r²SCAN run on Au8Ca3Sn in R3m finished: single-crystal elastic constant C11 = 129 GPa, single-crystal elastic constant C12 = 81.8 GPa, single-crystal elastic constant C13 = 66.5 GPa, single-crystal elastic constant C33 = 132 GPa, single-crystal elastic constant C44 = 14.6 GPa, single-crystal elastic constant C14 = -1.9 GPa
r²SCAN run on Ho3PrS6 in P21/m finished: single-crystal elastic constant C44 = 40.2 GPa, single-crystal elastic constant C55 = 37.5 GPa, single-crystal elastic constant C66 = 27.5 GPa, single-crystal elastic constant C15 = 0.2 GPa, single-crystal elastic constant C25 = -1.1 GPa, single-crystal elastic constant C35 = -9.8 GPa
r²SCAN run on TaW in Cm finished: single-crystal elastic constant C46 = -0.5 GPa
r2SCAN+rVV10 run on BaCu2P2Se6 in P-1 finished: single-crystal elastic constant C11 = 42.2 GPa, single-crystal elastic constant C12 = 13.5 GPa, single-crystal elastic constant C13 = 14.7 GPa, single-crystal elastic constant C22 = 93.7 GPa, single-crystal elastic constant C23 = 25.0 GPa, single-crystal elastic constant C33 = 44.0 GPa
r²SCAN run on IO6RbSn in P6322 finished: single-crystal elastic constant C11 = 156 GPa, single-crystal elastic constant C12 = 84.5 GPa, single-crystal elastic constant C13 = 18.3 GPa, single-crystal elastic constant C33 = 45.7 GPa, single-crystal elastic constant C44 = 13.8 GPa
r²SCAN run on GaMg3Pt4 in I4/mmm finished: single-crystal elastic constant C11 = 237 GPa, single-crystal elastic constant C12 = 122 GPa, single-crystal elastic constant C13 = 113 GPa, single-crystal elastic constant C33 = 213 GPa, single-crystal elastic constant C44 = 83.9 GPa, single-crystal elastic constant C66 = 110 GPa
r²SCAN run on InLaRh2 in P4/mmm finished: single-crystal elastic constant C11 = 145 GPa, single-crystal elastic constant C12 = 122 GPa, single-crystal elastic constant C13 = 94.0 GPa, single-crystal elastic constant C33 = 168 GPa, single-crystal elastic constant C44 = 28.8 GPa, single-crystal elastic constant C66 = 65.9 GPa
r²SCAN run on NdRu4P12 in Im-3 finished: single-crystal elastic constant C11 = 318 GPa, single-crystal elastic constant C12 = 103 GPa, single-crystal elastic constant C44 = 112 GPa
r²SCAN run on Ca2Zn3Sn6 in Cmcm finished: single-crystal elastic constant C11 = 108 GPa, single-crystal elastic constant C12 = 33.9 GPa, single-crystal elastic constant C13 = 21.7 GPa, single-crystal elastic constant C22 = 72.5 GPa, single-crystal elastic constant C23 = 36.2 GPa, single-crystal elastic constant C33 = 100 GPa
r²SCAN run on Cr2TiSe4 in C2/m finished: single-crystal elastic constant C46 = 5.1 GPa
r2SCAN+rVV10 run on C16H12I2 in R-3m finished: single-crystal elastic constant C11 = 17.0 GPa, single-crystal elastic constant C12 = 4.9 GPa, single-crystal elastic constant C13 = 9.7 GPa, single-crystal elastic constant C33 = 34.9 GPa, single-crystal elastic constant C44 = 12.0 GPa, single-crystal elastic constant C14 = 1.0 GPa
r²SCAN run on LaMg2PtAu in I4mm finished: single-crystal elastic constant C11 = 102 GPa, single-crystal elastic constant C12 = 68.1 GPa, single-crystal elastic constant C13 = 65.4 GPa, single-crystal elastic constant C33 = 125 GPa, single-crystal elastic constant C44 = 22.2 GPa, single-crystal elastic constant C66 = 27.5 GPa